r²SCAN-L run on PtRh3Ca2 (space group #166), 7.5 GPa finished: average DOS within approximately ±0.2 eV of the Fermi level = 0.746 states/eV per atom
DFT-r2SCAN run on Al3AgPr (space group #107) (remark: doubtful: the cell isn't fully relaxed) finished: average DOS within approximately ±0.2 eV of the Fermi level = 1.361 states/eV per atom, DOS spin polarization near E_F = 74.57 %, maximum site-projected spin moment = 2.106 μ_B
PBEsol+SOC run on AuRuMn2Sb2 (space group #115), +2% [110] uniaxial strain finished: average DOS within approximately ±0.2 eV of the Fermi level = 0.502 states/eV per atom, maximum site-projected spin moment = 3.574 μ_B, largest orbital moment magnitude on any atom = 0.066 μ_B
DFT-PBEsol run on AgNi2AlTe4 (space group I-42m), on the lattice of AgZn2AlTe4 finished: average DOS within approximately ±0.2 eV of the Fermi level = 0.758 states/eV per atom, Hill shear modulus = 15.21 GPa, Young's modulus (Voigt–Reuss–Hill average) = 39.84 GPa, elastic stiffness constant C11 = 49.35 GPa, elastic stiffness constant C12 = 26.33 GPa, elastic stiffness constant C13 = 28.87 GPa
DFT (LDA) run on La3Sn4Ge2 (space group C2/m), on the lattice of La3Al4Ge2 finished: average DOS within approximately ±0.2 eV of the Fermi level = 0.565 states/eV per atom
r²SCAN+D3(BJ) run on Ca2In (space group Cmcm) (remark: doubtful: the cell's symmetry or starting geometry may have kept it from a lower structure) finished: average DOS within approximately ±0.2 eV of the Fermi level = 0.687 states/eV per atom
DFT-r2SCAN run on AlPd2Zr (space group #194) finished: average DOS within approximately ±0.2 eV of the Fermi level = 0.610 states/eV per atom
DFT-r2SCAN run on NiPt2Co5 (space group #160) finished: average DOS within approximately ±0.2 eV of the Fermi level = 0.880 states/eV per atom, DOS spin polarization near E_F = -67.32 %, maximum site-projected spin moment = 2.034 μ_B